Simulation summary

InGeS3 in R-3 was studied in r2SCAN+rVV10, where its lattice thermal conductivity along the a axis at room temperature from the Boltzmann transport equation with r2SCAN equals 7.65 W/m·K, its b-axis κl at room temperature obtained by solving the BTE with the r²SCAN functional equals 7.65 W/m·K, its lattice thermal conductivity along the c axis at room temperature (BTE, r2SCAN) equals 1.97 W/m·K, its r2SCAN BTE mean free path Λ50 at 50% thermal conductivity accumulation at room temperature equals 64.1 nm, its mean κ_lat at room temperature with no phonon–isotope scattering (r2SCAN phonon BTE) equals 5.80 W/m·K and its four-phonon (4ph) share of scattering among the phonons responsible for heat transport at room temperature from the Peierls–Boltzmann equation in r2SCAN equals 5.6 %.